rhombohedral GaGeS [R$\bar{3}$m, no. 166] / HSE06 with spin–orbit coupling / Seebeck tensor component S$_{aa}$ at 600 K without doping: -12 uV/K / Seebeck tensor component S$_{aa}$ at 900 K without doping: -22 uV/K / Seebeck coefficient S$_c$ of the undoped material at 600 K: -675 uV/K / Seebeck coefficient S$_c$ of the undoped material at 900 K: -490 uV/K
monoclinic Al$_2$MgTe$_2$Se$_2$ [C2, no. 5], positive charge carriers (holes) / r2SCAN with spin–orbit coupling / Seebeck coefficient α for a doping density of 1e+18/cm³ at 300 K: 568 uV/K / Seebeck coefficient α for a doping density of 1e+19/cm³ at 300 K: 376 uV/K / Seebeck coefficient α for a doping density of 1e+20/cm³ at 300 K: 217 uV/K / Seebeck coefficient α for a doping density of 1e+21/cm³ at 300 K: 78 uV/K
Pb2ZrTiO6 [P4mm] / r2SCAN / longitudinal piezoelectric e constant maximised over direction: 6.22 C m⁻² / hydrostatic charge coefficient d$_h$ (absolute value): 30.0 pC/N / largest longitudinal open-circuit electric field per unit uniaxial stress: 154 mV m/N / highest thickness coupling coefficient k_t²: 37.2 % / maximum TSM electromechanical coupling k²: 48.8 %
orthorhombic RhYGe [Pnma, no. 62] / r2SCAN / plasma frequency: 3.0 eV / rms electron speed at E$_F$: 0.41 ×10⁶ m/s / sum of the spin-up and spin-down DOS at the Fermi energy: 0.39 per eV per atom / electron-phonon coupling strength: 0.38 / λ$_{tr}$: 0.40 / phonon energy at 50% of the integrated transport EPC strength λ$_{tr}$: 14 meV